1. decomposition of adsorbed Ru(acac)3 to adsorbed Ru(acac)2 and adsorbed acetylacetonate on the ruthenium (10-15) surface precovered with 8.9 hydrogen atoms per square nanometer, 1.69 nm² cell, acac: acetylacetonate: harmonic transition-state theory on RPBE//rev-vdW-DF2 (remark: may be too fast, as any rise to the separated fragments isn't counted; the reactant is unbound in this method, so this means little) log10(k$_{1}$/s⁻¹), forward step, T = 200 °C 9.8, log10(k$_{1}$/s⁻¹), forward step, T = 300 °C 10.4, log10(k$_{1}$/s⁻¹), forward step, T = 400 °C 10.8
2. the reaction Ir(MeCp)(cod)* → Ir(cod)* + (MeCp)* on Ir(111) precovered with 3.7 NH per nm², 1.61 nm² cell, cod: 1,5-cyclooctadiene: harmonic transition-state theory on RPBE//rev-vdW-DF2 (remark: the layer has a lower arrangement that the search missed; the barrier may be too high, as the path starts above the reactants' lowest state; the search may have missed a lower arrangement of the layer; the saddle is mainly another motion than the bond's breaking; may be too fast, as any rise to the separated fragments isn't counted; the reactant is unbound in this method, so this means little) log10(k$_{1}$/s⁻¹), forward step, T = 200 °C -6.5, log10(k$_{1}$/s⁻¹), forward step, T = 300 °C -3.1, log10(k$_{1}$/s⁻¹), forward step, T = 400 °C -0.7